Zr2Se (space group P63/mmc) was studied in PET-MAD-S 1.6 (machine-learned potential), where its min. optical phonon freq. at Γ (imag. as negative) equals 66.26 1/cm. Within DD-r²SCANH, InGaP2 (space group P3m1) (under 0.5 GPa) is found to have a calculated band gap of 1.51 eV. Experiment gives Ga0.5In0.5P (alloy, F-43m) at ambient pressure a band gap of 1.9 eV (298 K, direct, disordered, lattice-matched to GaAs, spectroscopic ellipsometry). Within mTASK, SrMg2Zr3N6 (space group C2/m) (remark: doubtful) is found to have an electron band mass of 0.37 m_e. Within DFT-HSE06, Sr4N2HBr (space group R-3m) is found to have a calculated minimum direct band gap of 2.895 eV. SrMgZnGa2 (space group I-4m2) (under 3 GPa) was studied in vdW-DF3-opt1, where its cell volume per atom equals 20.2 Å3/atom. Within DFT-HSE06, rock-salt InN (space group Fm-3m) (+1.5% [110] uniaxial strain) is found to have a calculated minimum direct band gap of 1.749 eV, an energy difference ΔE with respect to the unstrained lattice of 2.468 meV/atom and a longitudinal stress in uniaxial tension (+) or compression (−) of 4.171 GPa. When unstrained InN (wurtzite, P63mc) is measured, the band gap is 0.69 eV (0 K). Within DFT-HSE06, HfAu2Al (space group Fm-3m) is found to have a calculated band gap of 0.00 eV. Within vdW-DF-C09, LuCoIn5 (space group P4/mmm) is found to have a cell volume per atom of 21.3 Å3/atom. WH (space group P63/mmc) was studied in DFT-HSE06, where its calculated band gap equals 0.00 eV. Mn2CuMoO6 (space group R3) was studied in r²SCAN-L, where its calculated band gap equals 0.00 eV. MgCu2SiS4 (space group I-42m) (+2.25% biaxial strain in the (001) plane, other dimensions held) was studied in DFT-PBEsol (remark: without LO-TO splitting), where its highest phonon wavenumber at q = 0 (without LO–TO splitting) equals 472 1/cm. ScPtGa (space group P63/mmc) was studied in DFT-r2SCAN, where its cell volume per atom equals 17.0 Å3/atom.